LDA gives the orthorhombic CaH₄Pt (100) surface in Immm (d_slab = 9.6 Å) (remark: doubtful: it includes the strain energy of another functional's geometry) a γ_surf of 0.75 J m⁻².

HSE12s+SOC predicts that the rhombohedral Ga₃In₂PSb₄ (11-20) surface in R3m (d_slab = 4.3 Å) (remark: doubtful: it includes the strain energy of another functional's geometry) has a γ_surf of 0.33 J m⁻².

PBEsol predicts that the hexagonal Mg₅Zn (11-20) surface in P-6m2 (d_slab = 4.7 Å) has a γ_surf of 0.83 J m⁻².

r2SCAN+rVV10 gives the trigonal AlCoRhRu (11-20) surface in P3m1 (d_slab = 4.1 Å) a γ_surf of 2.62 J m⁻².

PET-OMat-S (machine-learned potential) gives the tetragonal BeGeTe₄Tl₂ (001) surface in I-42m (d_slab = 16.4 Å) a γ_surf of 0.39 J m⁻².

HSE06 gives the rhombohedral BaPt₃ (10-10) surface in R-3m (d_slab = 7.9 Å) (remark: doubtful: it includes the strain energy of another functional's geometry) a γ_surf of 1.42 J m⁻².

PBEsol predicts that the rhombohedral cesium strontium bromide (11-20) surface in R3c (d_slab = 4.2 Å) has a γ_surf of 0.21 J m⁻².

PBEsol predicts that the orthorhombic Pd₄Pt₅ (001) surface in Immm (d_slab = 11.7 Å) has a γ_surf of 2.15 J m⁻².

r2SCAN+D3(BJ)-ATM predicts that the (100) surface of SrRu2SiP in I4mm (4.1 Å film) has a γ_surf of 2.00 J m⁻².

HISS gives the (010) surface of Sc6Zn5Si in Cmmm (21.0 Å film) (remark: doubtful: it includes the strain energy of another functional's geometry) a γ_surf of 1.56 J m⁻².

PBEsol predicts that the rhombohedral Co₄Ni₂Pt (11-20) surface in R3m (d_slab = 3.8 Å) has a γ_surf of 2.55 J m⁻².

PBEsol predicts that the monoclinic ordered Sn₀.₇₅Ge₀.₂₅Se (110) surface in P2/c (d_slab = 10.5 Å) has a γ_surf of 0.28 J m⁻².